First-principles data

r2SCAN on r2SCAN+rVV10 geometries gives an O atom (in O4Ru; bonded to Ru, and to 2 Ge of the surface) of reacted RuO4 (inserted into a surface bond) on Cl-terminated Ge(100)-(2×1) (one Cl per dimer atom) (surface concentration Γ = 0.78 nm⁻²) (remark: other products may be lower) a ground-state Bader charge of O of -1.18 e, a Bader charge of O with the core hole (hole charge included) of -0.77 e and an extra electrons in the adsorbate's Bader volumes with the core hole relative to the ground state (overestimate of charge transfer) of 0.55.